Computed values

a-Ga-Zn-O (cation ratio Ga:Zn = 1:5), Zn atom (with a share of the trapped electrons; neighbours O at 2.00, 2.05 and 2.12 Å; nearest metal Zn at 2.61 Å; 1.41 Å from the defect) at an O vacancy (charge 0; the missing O was bonded to 1 Ga and 3 Zn; nearest metals Zn at 1.4 Å, Zn at 1.8 Å, Zn at 1.9 Å, Ga at 3.0 Å and Zn at 3.4 Å) / LAK on r²SCAN geometries (remark: such values missed their lab check; a learned potential made the glass; includes a lasting rearrangement of the glass) / nuclear quadrupole coupling constant C_Q of ⁶⁷Zn: -14.1 MHz / quadrupole asymmetry parameter η: 0.39
amorphous Ga-Zn oxide (Ga:Zn = 1:2), Zn atom (bonded to 4 O at 1.90 to 2.13 Å), defect-free, quenched sample 7 / r²SCAN with semicore states (remark: such values missed their lab check; a learned potential made the glass) / nuclear quadrupole coupling constant C_Q of ⁶⁷Zn: 26.6 MHz
amorphous In-Zn oxide (In:Zn = 1:2), Zn atom (bonded to 4 O; 2.62 Å from the defect) at interstitial H (charge +1; as a hydroxyl; nearest metals Zn at 2.5 Å, In at 2.6 Å, Zn at 2.6 Å, Zn at 2.6 Å and In at 3.0 Å) / DFT (r2SCAN) (remark: such values missed their lab check; a learned potential made the glass; includes a lasting rearrangement of the glass) / nuclear quadrupole coupling constant C_Q of ⁶⁷Zn: 19.5 MHz / quadrupole asymmetry parameter η: 0.47
a-In-Zn-O (cation ratio In:Zn = 2:1), Zn atom (bonded to 4 O; 3.79 Å from the defect) at interstitial H (charge -1; as H on metal; nearest metals In at 1.8 Å, In at 2.1 Å, In at 2.4 Å, Zn at 3.0 Å and Zn at 3.1 Å) / DFT (r2SCAN) (remark: such values missed their lab check; a learned potential made the glass; usually not the lowest form at this charge) / nuclear quadrupole coupling constant C_Q of ⁶⁷Zn: 23.1 MHz / quadrupole asymmetry parameter η: 0.31